formula; case; method; remark; NQCC C_Q for ²H [MHz]; asymmetry ηQ of the quadrupole coupling tensor
a-InGaZnO₄ (cooling rate 270 K/ps); "H atom (neighbours Ga at 1.57 Å (which has 3 O); nearest O at 2.66 and 2.68 Å) at an O vacancy holding one H (charge -1; as H on metal; the missing O was bonded to 2 In, 1 Ga and 1 Zn; nearest metals In at 1.9 Å, Ga at 1.9 Å, Zn at 2.0 Å, In at 2.7 Å and Ga at 3.6 Å)"; HSE06 on r2SCAN geometries; "such values missed their lab check, which had only other elements; a learned potential made the glass; it may ionize in a larger cell; metals trap two of the electrons, and in HSE06 such forms are almost never as stable as charge +1"; 0.072; 0.06